[PBEsol] GeNiSi in Pnma: density of states N(E) averaged over approximately E_F ± 0.4 eV = 0.312 states/eV per atom
[HSE06] Rh9CrV2 in P4/mmm: density of states N(E) averaged over approximately E_F ± 0.4 eV = 0.629 states/eV per atom, spin polarization near E_F = 8.00 %, largest local magnetic moment (spin contribution) = 3.431 Bohr magnetons
[PBEsol] HfZrTi2Pd4Cu4Ga4 in I-42m: density of states N(E) averaged over approximately E_F ± 0.4 eV = 0.428 states/eV per atom
[vdW-DF-cx] Ag3SbO4 in P-43n: density of states N(E) averaged over approximately E_F ± 0.4 eV = 0.412 states/eV per atom
[PBEsol] zirconium dodecaboride in Fm-3m, +2.4% biaxial strain in (111), no Poisson relaxation: density of states N(E) averaged over approximately E_F ± 0.4 eV = 0.105 states/eV per atom, strain energy per atom = 17.16 meV atom⁻¹, mean in-plane stress (negative in compression) = 14.18 GPa
[r2SCAN] Mo7W5 in P2/m, -1% isotropic strain within the (001) plane (remark: doubtful): density of states N(E) averaged over approximately E_F ± 0.4 eV = 0.500 states/eV per atom
[r2SCAN] PtNi2IrSc2 in C2/c, +1.12% [001]/[010] shear strain: density of states N(E) averaged over approximately E_F ± 0.4 eV = 0.820 states/eV per atom, strain energy per atom = 0.461 meV atom⁻¹, shear stress component = 0.864 GPa
[PBEsol] InAu3Sb2 in Cmcm, uniaxial [100] strain of +1%: density of states N(E) averaged over approximately E_F ± 0.4 eV = 0.368 states/eV per atom, strain energy per atom = 0.256 meV atom⁻¹, uniaxial stress (+ tensile, − compressive) = 0.436 GPa
[PBEsol] Ni3SrO4 in Pm-3n: density of states N(E) averaged over approximately E_F ± 0.4 eV = 0.535 states/eV per atom
[r2SCAN] In2Ag8Sb in C2/m: density of states N(E) averaged over approximately E_F ± 0.4 eV = 0.248 states/eV per atom
[r2SCAN] InZn6SrBa in P3m1: density of states N(E) averaged over approximately E_F ± 0.4 eV = 0.441 states/eV per atom
[PBEsol] Mo3Sb7 in Im-3m: density of states N(E) averaged over approximately E_F ± 0.4 eV = 0.838 states/eV per atom
[r2SCAN] Ti4SnSe6Te4 in P3m1, on the lattice of Hf4SnSe6Te4: density of states N(E) averaged over approximately E_F ± 0.4 eV = 0.521 states/eV per atom
[PBEsol] NiPt9Ta2 in P4/mmm: density of states N(E) averaged over approximately E_F ± 0.4 eV = 0.759 states/eV per atom, spin polarization near E_F = -20.82 %, G_H = 107.9 GPa, VRH Young's modulus = 286.2 GPa, elastic constant C11 = 376.1 GPa, elastic constant C12 = 216.9 GPa
[LDA] Pt3Pd5V4 in C2: density of states N(E) averaged over approximately E_F ± 0.4 eV = 0.815 states/eV per atom
[PBEsol] Ir6LiAl5 in Cmmm, +1.5% uniaxial strain along [001]: density of states N(E) averaged over approximately E_F ± 0.4 eV = 0.206 states/eV per atom, uniaxial stress (+ tensile, − compressive) = 4.742 GPa